First-principles data

With HSE06-D3(BJ)//r2SCAN+rVV10, we obtain for the reaction O-H* + Hf(OiPr)4 → O-Hf(OiPr)3* + iPrOH (Hf(OiPr)4 = tetraisopropoxohafnium) at a full inhibitor layer of aniline (bound by aniline + OH* → C6H6N* + H2O; 4.2 per nm²), less one molecule per cell, on a-HfO2 with an OH site density of 6.7 sites/nm² (cell footprint 1.19 nm²) (remark: not checked against measurements; crowded by its periodic images; from a constrained structure, not a true saddle; one patch of a glass that a learned potential made; the true top may be higher) an Ea from the adsorbed state of 1.08 eV.
With rev-vdW-DF2//r2SCAN+rVV10, we obtain for the reaction [C8H17O3P]H* + MoCl5 → [C8H17O3P]MoCl4* + HCl at a full inhibitor layer of octylphosphonic acid (bound by OctPO3H2 → PC8H18O3* + ½ H2; 5.0 per nm²), less one molecule per cell, on TiN(100) (clean surface) (cell footprint 1.78 nm²) (remark: not checked against measurements; an unconfirmed saddle; the adsorbed precursor is ionized, so this holds only at about one per cell) an Ea from the adsorbed state of 1.79 eV.
Calculations on the reaction Si2H6 → SiH2(SiH3)* + H* (with one of the surface's OH pulled off it and onto the Si, so that the unit has no bond to the surface) on a-Al2O3 with an OH site density of 7.2 sites/nm² (cell footprint 1.11 nm²) with HSE06-D3(BJ)//r2SCAN+rVV10 (remark: r2SCAN+rVV10 missed its lab check on barriers; a lower path may exist; includes a surface proton's move; one patch of a glass that a learned potential made; the saddle may be that of another motion; the slab has a lower form) yield an Ea from the adsorbed state of 1.45 eV.
With rev-vdW-DF2//r2SCAN+rVV10, we obtain for the reaction Co(C5H5)* + H2 → CoH(C5H5)* + H* (with that H on an atom that held the fragment) on a-SiO2 (4.1 OH/nm²) bearing O-Co(C5H5)* formed by O-H* + Cp2Co → O-Co(C5H5)* + CpH (cell footprint 1.45 nm²) (remark: not checked against measurements; a spin crossing wasn't calculated; an unconfirmed saddle; one patch of a glass that a learned potential made; the precursor's own reaction is doubtful; the slab has a lower form) an Ea from the adsorbed state of 1.02 eV and a transition-state energy relative to the separated reactants of 0.14 eV.
Calculations on the reaction Ru(EtCp)* + H2 → RuH* + EtCpH on β-Si3N4(0001) with 6.0 OH and 6.0 NH per nm², carrying the product of O-H* + Ru(EtCp)(NC4H4) → O-Ru(EtCp)* + pyrrole (1.50 nm² cell) with rev-vdW-DF2//r2SCAN+rVV10 (remark: not checked against measurements; a spin crossing wasn't calculated; the saddle may be that of another motion; the slab has a lower form) yield an Ea from the adsorbed state of 4.00 eV and a transition-state energy relative to the separated reactants of 3.46 eV.
Calculations on the reaction MoO2Cl2 → MoO2Cl2* (in which the surface's Ge-Si bond parts) on H-terminated Si0.5Ge0.5(100)-(2×1) (one H per dimer atom) (cell footprint 1.22 nm²) with r2SCAN+rVV10 (remark: this method missed its lab check on barriers; a spin crossing wasn't calculated; one random arrangement of the alloy) yield an Ea from the adsorbed state of 0.95 eV and a transition-state energy relative to the separated reactants of 0.49 eV.
With ωB97M-V//r2SCAN+rVV10, we obtain for the reaction MoF5* + H2 → MoHF4* + HF on amorphous MoO3 with 4.1 OH per nm² (a model of molybdenum's native oxide), carrying the product of O-H* + MoF6 → O-MoF5* + HF (1.46 nm² cell) (remark: not checked against measurements; from a constrained structure, not a true saddle; one patch of a glass that a learned potential made; the precursor's own reaction is doubtful) an Ea from the adsorbed state of 1.61 eV and a transition-state energy relative to the separated reactants of 1.52 eV.
Calculations on the reaction Hf(NEtMe)4 → C12H31HfN4* + H* (by C-H scission, with the H going to the surface's N; Hf(NEtMe)4 = tetrakis(ethylmethylamido)hafnium) on clean distorted cubic-phase TaN(100) (cell footprint 1.54 nm²) with r2SCAN+rVV10 (remark: this method missed its lab check on barriers; a structure isn't fully relaxed; the ideal slab's distortion is peculiar to this cell) yield an Ea from the adsorbed state of 1.01 eV and a transition-state energy relative to the separated reactants of -2.86 eV.
With r2SCAN+rVV10, we obtain for the reaction C4H7O2* + H2 → nPrCOOH + H* at a full inhibitor layer of butanoic acid (bound by nPrCOOH → C4H7O2* + ½ H2; 6.3 per nm²) on bare (0001) face of ruthenium (cell footprint 1.57 nm²) (remark: this method missed its lab check on layers' densities and losses) an Ea from the adsorbed state of 0.97 eV, a transition-state energy relative to the separated reactants of 0.47 eV, a reaction energy before product desorption, relative to the separated reactants of 0.20 eV, an overall reaction energy, separated reactants to separated products of 1.70 eV, an energy of the separated products relative to the separated reactants, with surface annealing of 1.50 eV and a desorption energy E_des of the gas-phase product of 1.51 eV.
With optB88-vdW//r2SCAN+rVV10, we obtain for the reaction C8H20NSi* → CH2* + C7H18NSi* at a full inhibitor layer of butyl(dimethylamino)dimethylsilane (bound by SiMe2(nBu)(NMe2) → SiC8H20N* + ½ H2; 1.3 per nm²) on bare Cu(111) (1.48 nm² cell) (remark: r2SCAN+rVV10 missed its lab check on layers' densities and losses; an unconfirmed saddle; other bonds change too; the saddle may be that of another motion) an activation energy of 1.57 eV.
With r2SCAN+rVV10, we obtain for the reaction Si-H* + Ru(dmbd)(CO)3 → Si-Ru(CO)3(dmbd·H)* (Ru(dmbd)(CO)3 = tricarbonyl(2,3-dimethylbutadiene)ruthenium) on 4H-SiC(0001), with one H on each top Si atom (0.98 nm² cell) (remark: this method missed its lab check on barriers; on the hexagonally stacked one of this polytype's two terraces) an Ea from the adsorbed state of 2.32 eV and a transition-state energy relative to the separated reactants of 1.88 eV.